At the ωB97M-V without VV10//ωB97X-D3(BJ) level, gaseous IrCp(CO)(SMe2) (name: carbonyl(cyclopentadienyl)(dimethyl sulfide)iridium) shows a dipole moment of 2.85 D. According to rev-vdW-DF2, gaseous Ti2(C4H11N)4(NtBu)2Cl4 (C4H11N has SMILES CC(C)(C)N) (from the crystal with space group P21/c, 2 formula units per primitive cell) has a dipole moment of 0.13 D, a mean Ti-Cl bond length of 2.575 Å and a mean Ti-N bond length of 2.082 Å. According to scalar-relativistic r²SCAN, a pair of neutral B and Ne atoms in vacuum (positive sign corresponds to δ+ on Ne, lowest electronic state obtained) has a dipole moment (0.25 Å apart) of -1.10 D, a dipole moment (0.3 Å apart) of -1.11 D, a dipole moment (0.35 Å apart) of -1.57 D, a dipole moment (0.4 Å apart) of -2.83 D, a dipole moment (0.45 Å apart) of -3.04 D and a dipole moment (0.5 Å apart) of -3.16 D. At the ωB97M-V without VV10//ωB97X-D3(BJ) level, gaseous CF2I2 (name: difluorodiiodomethane) shows a dipole moment of 0.95 D.